| Crystal | Space group | Case | Functional | Remark | Result | observed |
|---|---|---|---|---|---|---|
| K3GeSe3 | C2/m, No. 12 | Ga_Ge, 1 in 4 | HSE | doubtful | net μ_spin per cell 1 μB | - |
| Mg2Sc3Ag | P4/mmm, No. 123 | - | GGA-PBEsol | - | density of states N(E) averaged over approximately EF ± 0.4 eV 1.091 states/eV per atom | - |
| LaPdAuGe2(100) surface | P4/nmm, No. 129 | 8.8 Å film | PET-MAD-S 1.6 (machine-learned potential) | - | γ_surf 1.0 J/m^2 | - |
| ZrTaC2(100) surface | P4/nmm, No. 129 | 8.0 Å film | MS1 | - | workfunction 3.3 eV | - |
| Cu2Zn3 | Fdd2 | (010) surface, 9.2 Å film | HSEsol | - | calculated band gap Eg 0.0 eV | - |
| stannous sulfide | I4/m, No. 87 | - | GGA-PBEsol | - | E_form -0.4 eV/atom | SnS (Pnma): formation enthalpy = -24 kcal/mol (298 K) |
| Ta8Nb5(100) surface | P-1, No. 2 | 5.2 Å film | GGA-PBEsol | - | density of states N(E) averaged over approximately EF ± 0.2 eV 1.335 states/eV per atom | - |
| SnGe5 | P3m1, No. 156 | Vac_Ge[0] (site 7 of 10), 48-atom cell | r²SCAN | - | average displacement of first-nearest-neighbor atoms away from the defect site -0.050 Å; maximum host-atom displacement 0.384 Å | - |
| Ca5Y3S8 | R-3m, No. 166 | Hf_Ca (site 1 of 3), 1 in 10 | HSE | doubtful | substitution energy E_sub 2.7 eV | - |
| CaPb3Zr4O12 | P1, No. 1 | Vac_Zr[0] (site 2 of 4), 40-atom cell, from the pure elements | GGA-PBEsol | - | E_f 12.9 eV | - |
| La8PdSn2 | - | (001) thin film, about 13 Å thick (on the ordered crystal's own axes), with Sc for the outermost La | GGA-PBEsol | - | workfunction 3.3 eV | - |
| Ca2TiGeO6 | I4/m, No. 87 | - | GGA-PBEsol | - | E_form -2.8 eV/atom | - |
| Zr2Pt2Se7Te | P3m1 | - | r²SCAN+D3(BJ) | - | lattice parameter a 3.790 Å; c 23.08 Å | - |
| Ti2Al(10-10) surface | P63/mmc, No. 194 | 11.7 Å film | HSE12s | doubtful: it includes the strain energy of another functional's geometry | γ_surf 2.5 J/m^2 | - |
| NbW3Mo6(010) surface | P21/m, No. 11 | 4.4 Å film | HSE12s | - | density of states N(E) averaged over approximately EF ± 0.2 eV 0.894 states/eV per atom | - |
| TiMnSb(010) surface | Pnma, No. 62 | 5.7 Å film | r²SCAN | doubtful | ⟨dNN⟩ 2.683 Å; extent of the slab's atomic coordinates along the surface normal 4.724 Å; min. internuclear distance 2.636 Å | - |
| vacancy-ordered double perovskite rubidium hexachlorohafnate | - | Sc_Hf, 1 in 4 | r²SCAN+D3(BJ)-ATM | doubtful | net μ_spin per cell 0.500 μB; largest local magnetic moment (spin contribution) 0.053 μB | - |
| AgNi2IO6 | R3, No. 146 | - | PBEsol+DMFT | - | long-time d-shell moment in the paramagnet (maximum over sites) 1.664 μB; maximum short-time (τ = 0) d-shell moment 1.798 μB | - |
| GaAl6P4As3 | Imm2, No. 44 | Ge_P (site 2 of 2), 1 in 8 | r²SCAN | - | substitution energy E_sub 2.5 eV | - |
| Ti3Nb13 | Amm2, No. 38 | Hf_Nb (site 2 of 7), 3.85% Hf | HSE | - | density of states N(E) averaged over approximately EF ± 0.4 eV 1.025 states/eV per atom | - |
| RhAg8 | I4/mmm | (100) surface, 8.5 Å film | vdW-DF2 | doubtful | workfunction 4.6 eV | - |
| Y3Zn2Ga | P4/mmm | (110) surface, 5.0 Å film | r²SCAN | - | density of states N(E) averaged over approximately EF ± 0.2 eV 1.233 states/eV per atom | - |
| AgNCO | P21/m, No. 11 | Ca_Ag, 1 in 8 | r²SCAN+rVV10 | - | net μ_spin per cell 1 μB; largest local magnetic moment (spin contribution) 0.241 μB | - |
| LaRh2CoB | P4/mmm | neutral Rh vacancy, 30-atom cell | HSE | - | density of states N(E) averaged over approximately EF ± 0.4 eV 0.298 states/eV per atom; spin polarisation near the Fermi level -16.74 %; net μ_spin per cell 8.477 μB; largest local magnetic moment (spin contribution) 1.742 μB | - |